Relaxed structures from a DFT study of Al on Ga's site next to Hf on Ga's site in Ga2O3 (C2/m); on the Ga site with 6 O at 1.94 to 2.07 Å

They can include metastable forms, forms that only their symmetry keeps from distorting, and reference structures, such as a clean host or a free molecule. Many lattices were held, and may come from another functional. Learned potentials proposed many of the starting structures, and made any amorphous part.

A supercell with the defect (1 Al, 66 Ga, 1 Hf and 102 O atoms, charge +1), relaxed in r2SCAN:
170
Lattice="-3.3507 -4.5598 -11.2842 -1.3888 -12.1593 5.641 -10.8679 6.0797 -5.6454" pbc="T T T"
Ga -13.519 -1.52 -15.262
Ga -13.519 1.517 -15.263
O -13.056 -4.554 -13.489
O -13.027 -1.507 -13.492
O -13.046 1.518 -13.488
Ga -10.174 -3.048 -12.951
Ga -10.263 -0.036 -12.971
O -9.181 -4.567 -12.654
O -9.185 -1.508 -12.669
Ga -13.388 -6.081 -12.336
Ga -13.386 -3.029 -12.332
Ga -13.422 0.002 -12.326
O -11.514 -6.075 -11.645
O -5.39 -4.56 -11.64
O -11.507 -3.037 -11.642
O -11.533 -0.001 -11.63
O -13.568 -7.601 -10.934
O -7.444 -6.087 -10.923
O -13.566 -4.558 -10.933
O -7.444 -3.044 -10.93
O -13.568 -1.515 -10.93
Ga -11.686 -10.632 -10.251
Ga -11.69 -7.586 -10.254
Ga -5.553 -6.087 -10.241
Ga -11.679 -4.558 -10.237
Ga -5.551 -3.054 -10.234
Ga -11.687 -1.518 -10.233
Ga -11.685 1.525 -10.235
O -9.786 -7.573 -9.943
O -3.649 -6.081 -9.909
O -9.77 -4.558 -9.905
O -9.774 -1.518 -9.922
O -9.756 1.53 -9.943
O -9.763 -10.629 -9.842
Ga -8.786 -9.073 -9.683
Ga -8.771 -6.072 -9.604
Ga -8.781 -3.037 -9.62
Ga -8.795 -0.002 -9.597
O -12.045 -12.163 -9.108
O -12.04 -9.105 -9.094
O -5.917 -7.607 -9.084
O -12.033 -6.08 -9.074
O -5.926 -4.568 -9.081
O -12.037 -3.038 -9.081
O -5.909 -1.532 -9.077
O -12.025 0.006 -9.077
O -12.036 3.04 -9.08
O -8.313 -12.234 -7.915
O -8.349 -8.971 -7.873
O -8.345 -6.114 -7.818
O -8.302 -3.036 -7.85
O -8.299 0.002 -7.84
Ga -5.353 -10.634 -7.315
Ga -11.63 -9.063 -7.317
Ga -5.466 -7.595 -7.307
Ga -11.549 -6.082 -7.3
Ga -5.451 -4.561 -7.309
Ga -11.565 -3.039 -7.308
Ga -5.444 -1.521 -7.298
Ga -11.563 0.001 -7.301
Ga -11.568 3.04 -7.306
O -4.426 -12.176 -7.01
O -10.679 -10.637 -7.044
O -4.428 -9.089 -7.011
O -10.529 -7.604 -7.004
O -4.459 -6.083 -7.011
O -10.568 -4.555 -7.012
O -4.453 -3.045 -7.014
O -10.567 -1.519 -7.015
O -10.567 1.522 -7.021
O -10.574 4.561 -7.017
Hf -8.68 -10.624 -6.762
Ga -8.671 -13.755 -6.687
Al -8.682 -7.526 -6.66
Ga -8.667 -4.552 -6.696
Ga -2.552 -3.043 -6.681
Ga -8.663 -1.521 -6.683
Ga -8.665 1.523 -6.684
O -6.791 -13.664 -6.01
O -6.715 -10.626 -6.01
O -12.92 -9.107 -5.992
O -6.84 -7.608 -6.036
O -12.9 -6.085 -6.007
O -6.79 -4.57 -6.004
O -6.779 -1.524 -5.996
O -6.777 1.52 -6.008
O -8.833 -12.161 -5.266
O -8.847 -9.043 -5.3
O -8.847 -6.13 -5.312
O -2.708 -4.559 -5.284
O -8.834 -3.046 -5.288
O -2.714 -1.518 -5.287
O -8.83 -0.001 -5.287
O -8.836 3.039 -5.291
Ga -6.919 -12.182 -4.568
Ga -6.919 -9.089 -4.584
Ga -13.088 -7.592 -4.593
Ga -6.952 -6.072 -4.611
Ga -6.952 -3.039 -4.595
Ga -6.945 -0.005 -4.596
Ga -6.954 3.029 -4.614
O -5.036 -15.201 -4.272
O -5.024 -12.165 -4.272
O -5.026 -9.114 -4.278
O -11.179 -7.588 -4.271
O -5.046 -6.085 -4.279
O -11.161 -4.559 -4.275
O -5.046 -3.046 -4.274
O -11.165 -1.516 -4.267
O -5.041 -0.011 -4.278
O -11.163 1.518 -4.268
Ga -4.028 -13.687 -3.977
Ga -4.031 -10.639 -3.985
Ga -10.181 -9.095 -3.965
Ga -4.034 -7.593 -3.984
Ga -10.168 -6.078 -3.983
Ga -4.049 -4.564 -3.986
Ga -10.168 -3.039 -3.98
Ga -4.047 -1.529 -3.981
Ga -10.16 0 -3.982
O -7.298 -10.63 -3.463
O -7.293 -7.588 -3.444
O -7.314 -4.567 -3.446
O -7.307 -1.522 -3.435
O -7.3 1.517 -3.44
O -3.564 -13.689 -2.203
O -3.565 -10.645 -2.212
O -9.687 -9.114 -2.205
O -3.559 -7.601 -2.214
O -9.694 -6.08 -2.21
O -3.565 -4.568 -2.215
O -9.686 -3.043 -2.209
O -3.565 -1.535 -2.21
O -3.574 1.488 -2.215
Ga -6.833 -10.637 -1.675
Ga -6.827 -7.596 -1.668
Ga -6.833 -4.564 -1.675
Ga -6.824 -1.528 -1.664
O -5.835 -12.157 -1.389
O -5.83 -9.118 -1.388
O -11.964 -4.561 -1.373
O -5.829 -3.051 -1.383
O -5.833 -6.079 -1.349
Ga -3.923 -12.162 -1.052
Ga -3.916 -9.127 -1.063
Ga -3.915 -6.084 -1.063
Ga -10.054 -4.56 -1.052
Ga -3.919 -3.05 -1.057
Ga -10.057 -7.594 -1.045
Ga -3.924 -0.03 -1.046
O -2.034 -9.119 -0.359
O -8.157 -7.592 -0.358
O -8.159 -4.568 -0.358
O -2.037 -3.044 -0.358
O -2.033 -6.08 -0.35
O -4.09 -10.639 0.347
O -4.083 -7.601 0.333
O -4.084 -4.563 0.344
O -10.223 -6.078 0.353
Ga -2.2 -10.639 1.038
Ga -2.2 -7.601 1.043
Ga -2.198 -4.562 1.043
O -6.436 -9.144 1.349
Ga -5.427 -10.658 1.648
Ga -5.444 -7.631 1.576
O -2.57 -12.151 2.204
O -2.561 -9.117 2.201
O -2.579 -6.078 2.221
Ga -2.092 -12.159 3.976
Ga -2.088 -9.123 3.974
